DFT results

Ca3Zn4Si4(100) (#71), Ca3Zn4Si4-terminated, with Ca3Zn4Si4 beneath / r²SCAN / outer atoms move out from slab middle (Ca) -0.05 Å / outer atoms move out from slab middle (Zn) -0.04 Å